Simulation summary

K2ThSnSe4 (P2/m), neutral H interstitial, 32-atom cell; r2SCANh; computed maximum gap around the Fermi energy: 1.672 eV; largest local spin magnetic moment μ_spin: 0.076 Bohr magnetons
AlNi6Cu (P4/mmm); HISS; net magnetic moment μ: 0.42 μ_B/atom